Relaxed structures from a DFT study of RuO4 adsorbed on Ge(100)-(2×1), with one Cl on each dimer atom

They can include metastable forms and reference structures, such as a clean host or a free molecule. Learned potentials proposed many of the starting structures, and made any amorphous part.

A slab (Cl8Ge56H16O4Ru), relaxed in r2SCAN+rVV10 with the first 32 atoms held:
85
Lattice="11.3135 0 0 0 11.3135 0 0 0 28" pbc="T T F"
H 3.676 0.848 5.005
H 9.331 0.846 5
H 4.809 1.98 5.005
H 10.467 1.982 5
H 0.846 3.675 5
H 6.505 3.676 5.005
H 1.982 4.811 5
H 7.637 4.809 5.005
H 3.675 6.503 5
H 9.333 6.505 5.005
H 4.811 7.639 5
H 10.465 7.637 5.005
H 0.848 9.333 5.005
H 6.503 9.331 5
H 1.98 10.465 5.005
H 7.639 10.467 5
Ge 2.828 0 5.937
Ge 8.485 0 5.937
Ge 0 2.828 5.937
Ge 5.657 2.828 5.937
Ge 2.828 5.657 5.937
Ge 8.485 5.657 5.937
Ge 0 8.485 5.937
Ge 5.657 8.485 5.937
Ge 1.414 1.414 7.351
Ge 7.071 1.414 7.351
Ge 4.243 4.243 7.351
Ge 9.899 4.243 7.351
Ge 1.414 7.071 7.351
Ge 7.071 7.071 7.351
Ge 4.243 9.899 7.351
Ge 9.899 9.899 7.351
Ge 5.657 0.023 8.725
Ge 8.489 8.468 8.737
Ge 11.297 0.015 8.755
Ge 8.511 2.811 8.765
Ge 2.807 2.858 8.758
Ge 0.007 5.64 8.808
Ge 5.636 5.67 8.759
Ge 2.849 8.456 8.757
Ge 4.226 1.426 10.104
Ge 7.042 4.215 10.105
Ge 1.399 9.874 10.088
Ge 7.113 9.946 10.093
Ge 9.929 1.429 10.243
Ge 9.826 7.033 10.19
Ge 4.253 7.067 10.246
Ge 1.471 4.264 10.287
Ge 2.784 0.016 11.449
Ge 5.681 2.782 11.503
Ge 0.02 8.434 11.486
Ge 5.66 8.639 11.511
Ge 8.328 5.618 11.608
Ge 8.544 11.227 11.608
Ge 0.012 2.866 11.708
Ge 2.931 5.636 11.799
Ge 7.025 1.278 12.907
Ge 4.146 9.947 12.93
Ge 1.486 1.378 13.022
Ge 7.087 7.351 12.99
Ge 10.027 9.84 13.004
Ge 9.784 4.262 13.053
Ge 1.344 7.067 13.052
Ge 4.484 4.157 13.154
Ge 5.141 0.431 14.229
Ge 2.317 8.973 14.223
Ge 3.404 2.259 14.267
Ge 8.177 2.883 14.273
Ge 10.733 6.15 14.311
Ge 9.042 8.028 14.312
Ge 0.587 10.786 14.273
Cl 5.331 7.171 14.398
Ge 6.361 4.424 14.88
O 7.532 5.721 15.536
Cl 9.056 2.061 16.052
Cl 5.717 11.217 16.23
Cl 2.842 2.71 16.294
Cl 11.2 5.657 16.349
Cl 2.844 8.514 16.258
Cl 8.595 8.709 16.295
Cl 0.238 11.117 16.365
O 5.787 4.367 16.6
Ru 6.986 5.625 17.341
O 6.141 6.998 17.78
O 8.163 4.855 18.244

A slab (Cl8Ge56H16O4Ru), relaxed in r2SCAN+rVV10 with the first 32 atoms held:
85
Lattice="11.3135 0 0 0 11.3135 0 0 0 28" pbc="T T F"
H 3.676 0.848 5.005
H 9.331 0.846 5
H 4.809 1.98 5.005
H 10.467 1.982 5
H 0.846 3.675 5
H 6.505 3.676 5.005
H 1.982 4.811 5
H 7.637 4.809 5.005
H 3.675 6.503 5
H 9.333 6.505 5.005
H 4.811 7.639 5
H 10.465 7.637 5.005
H 0.848 9.333 5.005
H 6.503 9.331 5
H 1.98 10.465 5.005
H 7.639 10.467 5
Ge 2.828 0 5.937
Ge 8.485 0 5.937
Ge 0 2.828 5.937
Ge 5.657 2.828 5.937
Ge 2.828 5.657 5.937
Ge 8.485 5.657 5.937
Ge 0 8.485 5.937
Ge 5.657 8.485 5.937
Ge 1.414 1.414 7.351
Ge 7.071 1.414 7.351
Ge 4.243 4.243 7.351
Ge 9.899 4.243 7.351
Ge 1.414 7.071 7.351
Ge 7.071 7.071 7.351
Ge 4.243 9.899 7.351
Ge 9.899 9.899 7.351
Ge 0.009 5.636 8.75
Ge 5.677 11.304 8.749
Ge 11.293 0.02 8.771
Ge 2.814 2.84 8.758
Ge 8.512 2.801 8.761
Ge 5.631 5.682 8.754
Ge 2.84 8.473 8.756
Ge 8.475 8.499 8.758
Ge 4.25 1.411 10.107
Ge 7.069 4.244 10.075
Ge 9.903 7.062 10.108
Ge 1.416 9.896 10.111
Ge 1.379 4.214 10.214
Ge 4.234 7.078 10.236
Ge 7.099 9.934 10.214
Ge 9.899 1.415 10.269
Ge 5.676 2.841 11.469
Ge 8.47 5.638 11.469
Ge 0.008 8.469 11.49
Ge 2.841 11.307 11.489
Ge 2.773 5.644 11.634
Ge 5.668 8.54 11.633
Ge 8.486 0.003 11.731
Ge 11.309 2.827 11.733
Ge 4.206 4.142 12.919
Ge 7.165 7.105 12.922
Ge 1.47 1.313 13.04
Ge 6.986 1.492 13.026
Ge 9.821 4.33 13.025
Ge 1.362 7.1 13.028
Ge 9.998 9.84 13.036
Ge 4.214 9.954 13.02
Ge 5.74 5.566 14.133
Ge 5.13 0.53 14.284
Ge 3.329 2.295 14.277
Ge 10.781 6.185 14.286
Ge 9.013 7.984 14.277
Ge 2.372 8.948 14.263
Ge 0.613 10.693 14.301
Ge 8.366 2.949 14.436
Cl 9.918 1.407 14.793
O 6.89 4.418 14.97
Cl 4.813 6.468 15.838
Cl 5.71 0.065 16.302
Cl 2.805 2.912 16.266
O 8.291 3.023 16.277
Cl 11.246 5.606 16.304
Cl 8.385 8.505 16.263
Cl 2.718 8.647 16.364
Cl 0.374 10.895 16.438
Ru 7.049 4.258 16.866
O 5.765 3.425 17.537
O 7.874 5.545 17.54

A slab (Cl8Ge56H16O4Ru), relaxed in r2SCAN+rVV10 with the first 32 atoms held:
85
Lattice="11.3135 0 0 0 11.3135 0 0 0 28" pbc="T T F"
H 3.676 0.848 5.005
H 9.331 0.846 5
H 4.809 1.98 5.005
H 10.467 1.982 5
H 0.846 3.675 5
H 6.505 3.676 5.005
H 1.982 4.811 5
H 7.637 4.809 5.005
H 3.675 6.503 5
H 9.333 6.505 5.005
H 4.811 7.639 5
H 10.465 7.637 5.005
H 0.848 9.333 5.005
H 6.503 9.331 5
H 1.98 10.465 5.005
H 7.639 10.467 5
Ge 2.828 0 5.937
Ge 8.485 0 5.937
Ge 0 2.828 5.937
Ge 5.657 2.828 5.937
Ge 2.828 5.657 5.937
Ge 8.485 5.657 5.937
Ge 0 8.485 5.937
Ge 5.657 8.485 5.937
Ge 1.414 1.414 7.351
Ge 7.071 1.414 7.351
Ge 4.243 4.243 7.351
Ge 9.899 4.243 7.351
Ge 1.414 7.071 7.351
Ge 7.071 7.071 7.351
Ge 4.243 9.899 7.351
Ge 9.899 9.899 7.351
Ge 2.846 2.825 8.728
Ge 11.271 5.657 8.741
Ge 2.848 8.493 8.743
Ge 11.298 0.018 8.756
Ge 8.509 2.805 8.775
Ge 5.642 5.675 8.755
Ge 8.46 8.502 8.761
Ge 5.681 11.288 8.806
Ge 1.368 4.192 10.089
Ge 7.083 4.259 10.118
Ge 9.84 7.063 10.141
Ge 1.426 9.916 10.1
Ge 4.263 1.455 10.161
Ge 4.276 7.127 10.198
Ge 9.909 1.39 10.259
Ge 7.065 9.829 10.296
Ge 2.651 5.756 11.396
Ge 11.278 8.519 11.445
Ge 2.868 11.298 11.499
Ge 0.111 2.777 11.648
Ge 5.694 2.891 11.58
Ge 8.454 5.626 11.582
Ge 8.471 11.292 11.708
Ge 5.744 8.331 11.822
Ge 4.183 4.515 12.723
Ge 10.016 4.284 12.904
Ge 1.351 7.149 12.907
Ge 9.925 9.793 13.035
Ge 4.282 9.94 12.978
Ge 1.475 1.26 13.073
Ge 7.078 1.511 13.062
Ge 7.047 6.691 13.361
O 4.765 5.835 13.821
Ge 2.397 8.959 14.146
O 3.392 3.792 14.239
Ge 10.884 6.15 14.235
Ge 5.257 0.46 14.317
Ge 8.522 3.038 14.308
Ge 9.017 7.887 14.297
Ge 0.545 10.638 14.286
Ge 3.269 1.993 14.591
Ge 7.103 4.777 15.277
O 5.696 3.662 15.489
Ru 4.386 5.038 15.603
Cl 9.624 1.876 15.749
Cl 2.967 8.399 16.143
Cl 0.305 5.496 16.157
Cl 8.699 8.592 16.308
Cl 5.877 11.148 16.275
Cl 0.316 10.797 16.42
Cl 2.739 2.101 16.659
O 3.903 5.681 17.018
Cl 7.843 5.277 17.236

A slab (Cl8Ge56H16), relaxed in r2SCAN+rVV10 with the first 32 atoms held:
80
Lattice="11.3135 0 0 0 11.3135 0 0 0 28" pbc="T T F"
H 3.676 0.848 5.005
H 9.331 0.846 5
H 4.809 1.98 5.005
H 10.467 1.982 5
H 0.846 3.675 5
H 6.505 3.676 5.005
H 1.982 4.811 5
H 7.637 4.809 5.005
H 3.675 6.503 5
H 9.333 6.505 5.005
H 4.811 7.639 5
H 10.465 7.637 5.005
H 0.848 9.333 5.005
H 6.503 9.331 5
H 1.98 10.465 5.005
H 7.639 10.467 5
Ge 2.828 0 5.937
Ge 8.485 0 5.937
Ge 0 2.828 5.937
Ge 5.657 2.828 5.937
Ge 2.828 5.657 5.937
Ge 8.485 5.657 5.937
Ge 0 8.485 5.937
Ge 5.657 8.485 5.937
Ge 1.414 1.414 7.351
Ge 7.071 1.414 7.351
Ge 4.243 4.243 7.351
Ge 9.899 4.243 7.351
Ge 1.414 7.071 7.351
Ge 7.071 7.071 7.351
Ge 4.243 9.899 7.351
Ge 9.899 9.899 7.351
Ge 5.665 0.002 8.742
Ge 11.291 0.023 8.755
Ge 8.504 2.814 8.756
Ge 2.803 2.851 8.763
Ge 0.012 5.637 8.787
Ge 5.641 5.673 8.754
Ge 2.859 8.452 8.751
Ge 8.471 8.497 8.754
Ge 4.234 1.417 10.097
Ge 7.039 4.215 10.097
Ge 9.854 7.054 10.142
Ge 1.413 9.88 10.063
Ge 9.903 1.43 10.239
Ge 4.247 7.05 10.245
Ge 7.097 9.944 10.189
Ge 1.434 4.25 10.277
Ge 2.805 11.301 11.441
Ge 5.657 2.8 11.489
Ge 8.42 5.598 11.533
Ge 0.025 8.464 11.453
Ge 5.643 8.57 11.602
Ge 8.497 0.014 11.688
Ge 11.285 2.851 11.715
Ge 2.903 5.61 11.754
Ge 7.271 7.3 12.914
Ge 1.461 1.344 12.978
Ge 7.041 1.482 13.017
Ge 1.382 7.105 12.99
Ge 10.062 9.907 12.966
Ge 4.18 9.97 12.977
Ge 4.445 4.18 13.095
Ge 9.772 4.279 13.086
Ge 5.135 0.519 14.222
Ge 3.337 2.286 14.163
Ge 2.339 8.977 14.233
Ge 10.819 6.169 14.252
Ge 9.177 8.069 14.25
Ge 0.601 10.792 14.272
Ge 7.913 3.326 14.398
Cl 5.998 6.826 14.788
Ge 5.744 4.468 15.263
Cl 8.838 2.402 16.143
Cl 2.755 2.771 16.199
Cl 2.877 8.431 16.248
Cl 8.595 8.6 16.249
Cl 5.614 0.006 16.261
Cl 11.298 5.693 16.296
Cl 0.122 11.196 16.325
